When H at the Σ3 (112)[1-10] symmetric tilt grain boundary in fcc Ir (one solute atom per 0.72 nm²) is calculated with DFT-r2SCAN (remark: not checked against measurements), the free-surface segregation energy from an interstitial site in bulk Ir (negative if bound) (solute at its most stable site on either fracture surface) is -1.91 eV.